According to r²SCAN+rVV10, a (110) slab of CdPo in F-43m, No. 216 (CdPo termination above CdPo) has an outer atoms move out from slab middle (Cd) of -0.65 Å and an outer atoms move out from slab middle (Po) of 0.26 Å. According to r²SCAN with HSE06 band edges, carbon-site boron (BC) in Ho2Si4CN6 in P21/c, No. 14 (growth conditions giving the lowest defect formation energy) (remark: further charges may be stable) has a formation energy with Fermi level in mid gap of 1.32 eV. At the r²SCAN with HSE06 band edges level, a vacant silver site (VAg) in Ag10Si3S11 in P-1, No. 2 (2i, frac. coords. 0.39 0.97 0.3, growth conditions minimizing the defect's E_form) shows a formation energy with Fermi level in mid gap of -0.19 eV. At the r²SCAN+rVV10 with HSE06 band edges level, an iodine antisite on the nitrogen site (IN) in ThNI in P4/nmm, No. 129 (growth conditions giving the lowest defect formation energy) shows a formation energy with Fermi level at valence band top (charge +2) of 0.66 eV and a formation energy with Fermi level at valence band top (charge +1) of 3.62 eV. At the r2SCAN meta-GGA level, a (101) slab of YCuOTe in P4/nmm, No. 129 (Y termination above CuO, from the bulk band edges) shows an electron affinity of 1.60 eV. At the r²SCAN with HSE06 band edges level, double perovskite Ba2YSbO6 shows a p type limit above valence band of 0.71 eV and a n type limit below conduction band of 1.63 eV. According to r²SCAN+rVV10, BiIn2S4 in P4/nnc, No. 126 has a computed least direct gap with spin-orbit coupling of 1.97 eV. At the r²SCAN+U level, the (110) surface of Cr(BF4)2 in C2/c (ending in F over 3 F) shows an outer atoms move out from slab middle (F) of 0.89 Å.